First-principles data

r²SCAN+SOC predicts that Mo2AlC(11-20) surface (#160) (6.0 Å film) has a surface energy of 2.60 J/m².
r2SCAN meta-GGA gives the (101) surface of PdNi2Al3 (P4/mmm) (5.5 Å film) a surface energy of 2.08 J/m².
vdW-DF-cx predicts that the (110) surface of Sn2SiGe2 (C2/m) (9.7 Å film) (remark: doubtful: it includes the strain energy of another functional's geometry) has a surface energy of 0.76 J/m².
LDA+U predicts that CdNiF4(010) surface (#65) (10.4 Å film) has a surface energy of 0.71 J/m².
DFT (PBEsol) predicts that Hf4MnFe3(110) surface (#123) (4.4 Å film) has a surface energy of 2.26 J/m².
SevenNet-0 (machine-learned potential) gives Ba2InO3Cl(100) surface (#129) (6.3 Å film) a surface energy of 0.70 J/m².
r²SCAN+D3(BJ)-ATM gives WIr5Al4(110) surface (#123) (4.1 Å film) a surface energy of 2.83 J/m².
HSEsol predicts that ZrRhAs(10-10) surface (#189) (22.9 Å film) (remark: doubtful: it includes the strain energy of another functional's geometry) has a surface energy of 2.31 J/m².